## 4H-silicon carbide [P63mc], arsenic-phosphorus pair (AsSi–PC), on a hexagonal C lattice site and a quasi-cubic Si lattice site, total spin moment 1 μB in the +1 charge state and 0 μB in the 0 charge state
HSE06 results
remark: one charge is never the lowest (negative U); the same atoms are lower as another defect; such energies were too low in their lab check
vertical optical emission energy, conduction band to defect, charge +1 before capture: 0.11 eV
vertical optical ionization energy, electron to the conduction band, initial charge state 0: 1.37 eV
vertical photoluminescence energy for hole capture at charge 0: 1.77 eV
vertical optical transition energy for hole ionization at q = +1: 3.03 eV

## α-alumina, substitutional gold impurity at the aluminum site (AuAl), total magnetization (μB): 1 for q = -1, 0 for q = -2
r²SCAN results
remark: such energies were too low in their lab check
vertical optical emission energy, conduction band to defect, charge -1 before capture: 2.04 eV
vertical optical ionization energy, electron to the conduction band, initial charge state -2: 5.09 eV
vertical photoluminescence energy for hole capture at charge -2: 2.06 eV
vertical optical transition energy for hole ionization at q = -1: 5.11 eV

## monoclinic zirconia [P21/c], substitutional gold impurity at the zirconium site (AuZr), total magnetization (μB): 1 for q = -4, 0 for q = -5
HSE06 results
remark: it has rearranged away from the named sites; one charge is never the lowest (negative U); an unsure charge correction; the host also self-traps holes; such energies were too low in their lab check
vertical photoluminescence energy for hole capture at charge -5: 2.88 eV

## m-hafnium oxide, titanium-lithium pair (Ti_Hf–Li_i), total magnetization (μB): 0 for q = +1, 1 for q = 0
HISS results
remark: the host also self-traps holes; such values missed their lab check
vertical photoluminescence energy for hole capture at charge 0: 2.42 eV
vertical optical transition energy for hole ionization at q = +1: 4.79 eV

## β-Ga2O3 [C2/m], P on O's site, on the O site with 3 Ga neighbours at a mean 1.87 Å, net spin 1 μB at charge +2 and 0 μB at charge +1, in a metastable form at charge +2
HSE06 results
remark: one charge is never the lowest (negative U); such energies were too low in their lab check
vertical optical emission energy, conduction band to defect, charge +2 before capture: 1.97 eV
vertical optical ionization energy, electron to the conduction band, initial charge state +1: 4.12 eV

## HfZrO4 [Pc], Mg on Hf's site next to a vacancy of O, on the O site with 2 Hf + 2 Zr neighbours at a mean 2.19 Å, net spin 1 μB at charge -1 and 0 μB at charge -2, in a metastable form at charge -1
HISS results
remark: the host also self-traps holes; such values missed their lab check
vertical photoluminescence energy for hole capture at charge -2: 4.00 eV
vertical optical transition energy for hole ionization at q = -1: 5.98 eV

## diamond (carbon), nitrogen-hydrogen pair (N_C–H_i), total magnetization (μB): 1 for q = +1, 0 for q = 0
DD-r²SCAN results
remark: such values missed their lab check
vertical optical emission energy, conduction band to defect, charge +1 before capture: 3.86 eV
vertical optical ionization energy, electron to the conduction band, initial charge state 0: 5.10 eV
vertical photoluminescence energy for hole capture at charge 0: 0.49 eV
vertical optical transition energy for hole ionization at q = +1: 1.73 eV

## diamond cubic Si [Fd-3m], Sn on Si's site next to Zn on Si's site, net spin 0 μB at charge 0 and 1 μB at charge -1
DD-r²SCAN results
remark: such values missed their lab check
vertical optical emission energy, conduction band to defect, charge 0 before capture: 0.64 eV
vertical optical ionization energy, electron to the conduction band, initial charge state -1: 0.83 eV
vertical photoluminescence energy for hole capture at charge -1: 0.32 eV
vertical optical transition energy for hole ionization at q = 0: 0.50 eV